Relaxed structures from a DFT study of Zr on Al's site next to interstitial H in Al2O3 (R-3c)

They can include metastable forms, forms that only their symmetry keeps from distorting, and reference structures, such as a clean host or a free molecule. Many lattices were held, and may come from another functional. Learned potentials proposed many of the starting structures, and made any amorphous part.

A supercell with the defect (75 Al, 1 H, 114 O and 1 Zr atoms, charge -2, net moment 2 μB), relaxed in HSE06:
191
Lattice="4.7596 10.9917 -4.3321 7.1393 -9.6178 -4.3321 -11.8989 -1.374 -4.3321" pbc="T T T"
Al 0 -0.001 -11.075
Al -0.005 -2.748 -10.591
Al -2.367 1.378 -10.613
Al 2.381 1.378 -10.585
O -3.202 -0.038 -9.866
O -0.915 -4.132 -9.761
O -3.095 -2.881 -9.771
O -0.707 -1.264 -9.756
O 6.216 0.004 -9.772
O -0.716 1.267 -9.757
O 4.028 1.265 -9.752
O -3.096 2.882 -9.771
O -3.103 5.395 -9.761
O -3.115 -5.386 -9.745
O 1.652 -2.843 -9.749
O 4.028 -1.256 -9.75
O 1.463 0.003 -9.747
O 1.65 2.859 -9.74
O -0.917 4.117 -9.745
Al -4.759 -5.497 -8.898
Al -0.001 -5.497 -8.904
Al -2.363 -1.391 -8.913
Al 2.389 -1.367 -8.902
Al 7.136 -1.362 -8.921
Al 0.001 2.749 -8.898
Al 4.772 2.745 -8.921
Al -4.752 2.771 -8.913
Al -2.377 6.87 -8.904
Al -4.766 -8.246 -8.425
Al -2.376 -4.112 -8.409
Al 2.39 -4.122 -8.426
Al 0.012 -0.001 -8.427
Al 4.769 0.003 -8.435
Al 9.513 0.007 -8.436
Al -2.389 4.12 -8.409
Al 2.386 4.118 -8.425
Al -4.763 8.253 -8.426
Zr -4.759 0 -8.234
O -3.838 -9.615 -7.578
O -6.409 -8.353 -7.587
O -1.662 -8.349 -7.563
O -4.032 -6.777 -7.575
O 0.711 -6.743 -7.559
O -6.223 -5.509 -7.59
O -1.459 -5.494 -7.575
O 3.308 -5.487 -7.571
O -4.035 -4.282 -7.572
O 0.755 -4.246 -7.576
O 5.491 -4.233 -7.578
O -6.436 -2.66 -7.585
O -1.522 -2.696 -7.601
O 3.111 -2.637 -7.583
O 7.869 -2.638 -7.587
O 0.948 -1.372 -7.582
O 5.674 -1.401 -7.626
O 10.436 -1.365 -7.585
O -1.617 -0.122 -7.585
O 3.119 -0.111 -7.585
O 7.861 -0.118 -7.613
O 0.745 1.487 -7.589
O 5.487 1.495 -7.612
O 10.276 1.493 -7.626
O 3.3 2.749 -7.587
O 8.071 2.745 -7.612
O -6.225 2.782 -7.585
O -1.412 2.768 -7.572
O 0.746 4.019 -7.575
O 5.469 4.031 -7.625
O -4.043 4.152 -7.601
O -6.425 5.628 -7.582
O -1.651 5.606 -7.575
O 3.108 5.606 -7.578
O -3.839 6.899 -7.576
O 0.922 6.857 -7.563
O -6.41 8.135 -7.584
O -1.655 8.11 -7.559
O -4.041 9.73 -7.571
O -3.615 -1.688 -7.545
O -6.793 -0.145 -7.545
O -3.87 1.835 -7.546
Al 2.382 -6.876 -6.752
Al -2.375 9.623 -6.752
Al -7.141 -6.871 -6.735
Al -2.38 -6.867 -6.735
Al -4.776 -2.775 -6.723
Al 0.049 -2.765 -6.739
Al 4.759 -2.746 -6.743
Al 9.519 -2.745 -6.735
Al -7.156 1.403 -6.722
Al -2.348 1.374 -6.723
Al 2.383 1.373 -6.735
Al 7.14 1.374 -6.728
Al -4.768 5.547 -6.739
Al -0.002 5.494 -6.735
Al 4.761 5.496 -6.743
Al 2.38 -9.618 -6.353
H -4.762 0.002 -6.45
Al -4.757 -5.515 -6.256
Al 0.004 -5.502 -6.256
Al 4.762 -5.498 -6.253
Al -7.205 -1.381 -6.254
Al -2.34 -1.427 -6.254
Al 2.383 -1.369 -6.259
Al 7.136 -1.387 -6.281
Al -9.537 2.756 -6.256
Al -4.733 2.809 -6.254
Al 0.015 2.76 -6.256
Al 4.75 2.757 -6.28
Al -2.376 6.877 -6.256
Al 2.377 6.869 -6.253
Al 7.142 6.865 -6.259
O 6.329 0.045 -5.534
O 6.394 2.741 -5.533
O 4.028 -9.732 -5.439
O 1.655 -8.133 -5.439
O 6.41 -8.126 -5.417
O -0.927 -6.873 -5.417
O 3.841 -6.867 -5.42
O -3.103 -5.619 -5.409
O 1.658 -5.608 -5.418
O 6.41 -5.606 -5.408
O -5.486 -4.058 -5.409
O -0.715 -4.027 -5.398
O 4.031 -4.016 -5.415
O -8.093 -2.763 -5.41
O -3.29 -2.778 -5.359
O 1.472 -2.756 -5.417
O 6.215 -2.761 -5.424
O -10.269 -1.488 -5.398
O -0.699 -1.505 -5.41
O 4.019 -1.503 -5.423
O -7.9 0.117 -5.359
O 1.639 0.111 -5.429
O -10.454 1.375 -5.409
O -0.881 1.4 -5.409
O 3.812 1.374 -5.439
O 1.653 2.643 -5.413
O -7.911 2.659 -5.409
O -3.088 2.662 -5.359
O -0.721 4.244 -5.41
O 4.021 4.243 -5.424
O -5.486 4.27 -5.41
O -3.294 5.516 -5.398
O 1.459 5.496 -5.408
O 6.208 5.515 -5.423
O -0.723 6.756 -5.417
O 4.026 6.761 -5.415
O 6.397 8.348 -5.417
O 1.651 8.351 -5.42
O 3.834 9.612 -5.417
O -5.579 -1.618 -5.344
O -2.948 0.099 -5.344
O -5.751 1.52 -5.344
Al -4.759 0 -4.837
Al 4.751 -8.252 -4.589
Al -2.376 -4.135 -4.559
Al 2.382 -4.133 -4.57
Al -9.532 0.004 -4.559
Al 0 0.002 -4.572
Al 4.738 -0.005 -4.581
Al -2.37 4.132 -4.559
Al 2.379 4.122 -4.566
Al 4.75 8.248 -4.57
Al 2.378 -6.879 -4.103
Al -4.758 -2.751 -4.073
Al -0.005 -2.756 -4.094
Al 4.753 -2.757 -4.095
Al -7.143 1.374 -4.073
Al -2.377 1.377 -4.074
Al 2.387 1.367 -4.077
Al 0.001 5.503 -4.092
Al 4.756 5.506 -4.095
O 3.105 -5.393 -3.253
O 0.921 -4.123 -3.252
O 3.098 -2.882 -3.25
O -4.021 -1.27 -3.263
O 3.186 -0.081 -3.269
O -6.228 -0.005 -3.263
O -4.029 1.274 -3.263
O 3.1 5.397 -3.257
O -1.646 -2.869 -3.239
O 0.705 -1.278 -3.244
O -1.436 0.008 -3.227
O 0.731 1.263 -3.243
O -1.64 2.866 -3.231
O 3.068 2.889 -3.24
O 0.907 4.133 -3.243
Al -2.386 -1.372 -2.42
Al 2.341 -1.407 -2.407
Al 0.003 2.747 -2.403
Al -0.008 0 -1.923

A supercell with the defect (75 Al, 1 H, 114 O and 1 Zr atoms, charge -2), relaxed in HSE06:
191
Lattice="4.7596 10.9917 -4.3321 7.1393 -9.6178 -4.3321 -11.8989 -1.374 -4.3321" pbc="T T T"
Al -0.005 -0.01 -11.12
Al 0.007 -2.763 -10.617
Al -2.37 1.37 -10.621
Al 2.383 1.378 -10.593
O -0.911 -4.138 -9.772
O -3.089 -2.874 -9.8
O -0.695 -1.267 -9.837
O -3.309 0.002 -9.802
O 1.482 -0.005 -9.758
O -0.685 1.291 -9.83
O -3.108 2.86 -9.772
O -0.927 4.112 -9.753
O -3.129 5.36 -9.751
O -3.104 -5.382 -9.746
O 1.652 -2.873 -9.748
O 4.014 -1.274 -9.738
O 6.156 0.012 -9.69
O 4.009 1.269 -9.735
O 1.658 2.865 -9.75
Al -2.339 -1.38 -8.981
Al -4.749 -5.492 -8.904
Al -0.004 -5.491 -8.904
Al 2.386 -1.389 -8.902
Al 7.135 -1.371 -8.914
Al 0.006 2.748 -8.916
Al -4.776 2.756 -8.933
Al 4.744 2.753 -8.903
Al -2.42 6.838 -8.898
Al 0.062 0.007 -8.498
Al 9.53 -0.027 -8.532
Al -4.756 -8.238 -8.419
Al -2.375 -4.101 -8.433
Al 2.377 -4.126 -8.419
Al -4.757 -0.002 -8.438
Al 4.756 0.002 -8.412
Al -2.386 4.117 -8.435
Al 2.373 4.139 -8.422
Al -4.75 8.239 -8.416
O -3.89 -1.477 -7.776
O -1.579 -0.031 -7.85
O -1.595 -2.629 -7.673
O -4.078 1.563 -7.689
O -3.816 -9.618 -7.589
O -6.417 -8.348 -7.594
O -1.646 -8.346 -7.576
O -4.03 -6.761 -7.574
O 0.709 -6.736 -7.57
O -6.221 -5.512 -7.593
O -1.467 -5.482 -7.579
O 3.303 -5.49 -7.575
O -4.038 -4.245 -7.582
O 0.729 -4.226 -7.579
O 5.489 -4.238 -7.581
O -6.42 -2.652 -7.591
O 3.118 -2.641 -7.585
O 7.853 -2.649 -7.572
O 0.945 -1.368 -7.596
O 5.676 -1.383 -7.577
O 10.455 -1.388 -7.598
O -6.398 -0.116 -7.577
O 3.117 -0.11 -7.572
O 7.868 -0.108 -7.61
O 0.746 1.487 -7.595
O 5.475 1.5 -7.583
O 10.24 1.485 -7.625
O 8.059 2.747 -7.609
O -6.237 2.765 -7.584
O -1.447 2.755 -7.598
O 3.3 2.76 -7.581
O -4.032 4.017 -7.584
O 0.728 4.001 -7.581
O 5.478 4.026 -7.584
O -6.407 5.596 -7.59
O -1.667 5.578 -7.567
O 3.101 5.634 -7.591
O -3.861 6.843 -7.579
O 0.9 6.828 -7.557
O -6.381 8.123 -7.587
O -1.726 8.075 -7.552
O -4.022 9.729 -7.573
Al -2.423 1.401 -6.867
Al 9.519 -2.739 -6.756
Al 7.142 1.37 -6.761
Al -7.145 -6.878 -6.747
Al -2.378 -6.861 -6.736
Al 2.364 -6.86 -6.736
Al -4.793 -2.765 -6.719
Al 4.765 -2.753 -6.739
Al -0.014 -2.719 -6.742
Al -7.124 1.379 -6.726
Al 2.388 1.376 -6.732
Al -4.766 5.478 -6.734
Al -0.007 5.473 -6.725
Al 4.739 5.511 -6.746
Al -2.385 9.608 -6.727
Al 2.33 -9.623 -6.259
Al -4.771 -5.505 -6.256
Al -0.011 -5.47 -6.259
Al 4.774 -5.502 -6.256
Al 2.384 -1.376 -6.252
Al 7.144 -1.371 -6.274
Al -4.764 2.732 -6.257
Al -9.509 2.759 -6.258
Al 4.764 2.757 -6.266
Al 2.353 6.923 -6.256
Al 7.13 6.864 -6.267
Al -7.161 -1.382 -6.248
Zr -2.49 -1.05 -6.184
Al 0.008 2.72 -6.243
Al -2.394 6.855 -6.249
H -4.127 -0.108 -6.117
O 4.04 -9.72 -5.492
O 6.389 0.117 -5.46
O 1.629 -8.125 -5.397
O 6.457 -8.102 -5.366
O -0.927 -6.854 -5.412
O 3.838 -6.86 -5.411
O -3.117 -5.615 -5.414
O 1.645 -5.604 -5.416
O 6.425 -5.597 -5.416
O -5.568 -4.089 -5.413
O -0.75 -3.98 -5.424
O 4.043 -4.017 -5.417
O -8.085 -2.774 -5.415
O -3.479 -2.842 -5.357
O 1.5 -2.774 -5.428
O 6.223 -2.747 -5.415
O -10.205 -1.485 -5.38
O 4.037 -1.494 -5.416
O -7.877 0.119 -5.421
O 1.71 0.126 -5.402
O -10.419 1.396 -5.399
O -5.718 1.404 -5.393
O 3.862 1.384 -5.409
O -7.878 2.65 -5.407
O -3.114 2.616 -5.406
O 1.678 2.647 -5.427
O 6.401 2.643 -5.444
O -5.488 4.229 -5.413
O -0.729 4.218 -5.411
O 4.027 4.243 -5.426
O -3.306 5.483 -5.407
O 1.453 5.493 -5.412
O 6.207 5.499 -5.427
O -0.745 6.745 -5.406
O 4.027 6.76 -5.433
O 1.638 8.32 -5.365
O 6.42 8.337 -5.412
O 3.886 9.607 -5.366
O -5.631 -1.601 -5.338
O -0.548 -1.454 -5.348
O -0.844 1.373 -5.345
Al 4.763 -8.252 -4.6
Al -2.414 -4.102 -4.578
Al 2.389 -4.128 -4.579
Al -4.735 -0.08 -4.602
Al -9.502 0.017 -4.562
Al 4.778 -0.01 -4.573
Al -2.385 4.106 -4.569
Al 2.38 4.133 -4.577
Al 4.765 8.237 -4.58
Al 0.104 0.044 -4.471
O -2.869 -0.312 -4.349
Al 2.371 -6.875 -4.099
Al -4.847 -2.819 -4.057
Al 4.767 -2.759 -4.098
Al 0.024 -2.715 -4.087
Al -7.125 1.382 -4.086
Al -2.33 1.367 -4.056
Al 2.445 1.396 -4.086
Al 0.001 5.494 -4.089
Al 4.749 5.497 -4.099
O 3.099 -5.389 -3.256
O 0.917 -4.116 -3.256
O -1.683 -2.803 -3.28
O 3.142 2.885 -3.253
O 3.102 5.392 -3.261
O 3.126 -2.879 -3.248
O 0.811 -1.277 -3.211
O -6.261 0.008 -3.233
O 3.332 -0.006 -3.242
O -4.086 1.306 -3.212
O 0.866 1.307 -3.21
O -1.637 2.871 -3.229
O 0.932 4.122 -3.248
O -1.192 0.13 -3.064
O -4.283 -1.438 -3.038
Al -2.462 -1.191 -2.728
Al 2.414 -1.393 -2.397
Al 0.034 2.733 -2.398
Al 0.054 -0.024 -1.816
